Computed values

formula  space group  system  method  remark  result
clean (111) surface of bixbyite In₂O₃  -  reaction In(dmae)2* + Hdmae(g) → In(dmae)3* + H* (on O) (dmae = 2-dimethylaminoethoxide) at a top In atom (originally bonded to 5 O), periodic surface cell, 1.78 nm² in area  RPBE//r²SCAN+rVV10  not checked against measurements; a state may be metastable; crowded by its periodic images; the last uptake includes an O atom's return to its site  reaction energy for uptake of the ligand 1.11 eV
the gas-phase ion-pair formation e⁻ + GeH2(OMe) → GeH2⁻ + OCH3⁺ (rearranged) + e⁻  -  -  PBE0-D3(BJ)//ωB97X-D3(BJ)  not checked against measurements  thermochemical threshold at 0 K 8.78 eV
amorphous InGaZnO4 (cooled at 3 K/ps)  -  Zn atom (bonded to 5 O; 3.77 Å from the defect) at an O vacancy holding one H (charge -1; as H on metal; the missing O was bonded to 3 In; nearest metals In at 1.6 Å, In at 2.1 Å, In at 2.2 Å, Ga at 2.9 Å and Ga at 3.5 Å)  HSE06 on r²SCAN geometries  such values missed their lab check; a learned potential made the glass; metals trap two of the electrons, and in HSE06 such forms are almost never as stable as charge +1  zinc-67 quadrupolar coupling C_Q 21.5 MHz
bare Pt(111)  -  HfCl4 adsorbed on a full inhibitor layer of acetylacetone (enol) (bound by Hacac → C5H7O2* + ½ H2; 2.4 per nm²), less one molecule per cell,, 1.67 nm² cell  r²SCAN+rVV10  not checked against measurements  adsorption energy for molecular (undissociated) adsorption, negative if favorable -2.15 eV
Al₇BN₈  Cm, monoclinic  Mg replacing Al (MgAl), atomically ordered alloy, substitution at the 4b Wyckoff site, 4 neighbouring N atoms, average site–N distance 1.90 Å  DD-RSH-CAM  -  distance between Mg and its nearest neighbor N in the +3 charge state 1.88 Å; off-center distance of the Mg dopant, charge state +3 0.30 Å; distance between Mg and its nearest neighbor N in the +2 charge state 1.91 Å; off-center distance of the Mg dopant, charge state +2 0.27 Å; distance between Mg and its nearest neighbor N in the +1 charge state 1.93 Å; off-center distance of the Mg dopant, charge state +1 0.20 Å
the reaction CH2C(O)CHNCHO* → OCHNCHCO* + CH2* on Cu(111)  -  -  harmonic transition-state theory on r²SCAN+rVV10//rev-vdW-DF2  the same calculation in rev-vdW-DF2 missed its lab check on barriers  decadic logarithm of the forward rate coefficient in s⁻¹ at 200 °C -0.6; decadic logarithm of the forward rate coefficient in s⁻¹ at 300 °C 1.9; decadic logarithm of the forward rate coefficient in s⁻¹ at 400 °C 3.6; lg(k_rev/s⁻¹) at 300 °C, site-normalised, unit coverages 12.0
IrYSi  Pnma, orthorhombic  relaxed using the r2SCAN functional, b the shortest axis and c the longest  HSE06 + Boltzmann transport with a constant mean free path  not checked against measurements  relative resistivity change in a transverse magnetic field (orbital effect, averaged over three axes, B times mean free path of 100 T nm) 0.62 %; relative resistivity change in a transverse magnetic field (orbital effect, averaged over three axes, B times mean free path of 1000 T nm) 34 %; longitudinal orbital magnetoresistance Δρ/ρ at Bℓ = 100 T nm, averaged over three axes 0.24 %; longitudinal orbital magnetoresistance Δρ/ρ at Bℓ = 1000 T nm, averaged over three axes 8.5 %
layered hexagonal (held flat) AlN with La on 8.33% of the cation sites  -  clamped to the wurtzite phase's (0001) plane at -3% biaxial strain, one quasi-random Al44La4N48 cell  r2SCAN  not checked against measurements  a lattice parameter 3.088 Å; unit-cell dimension along the c axis 5.546 Å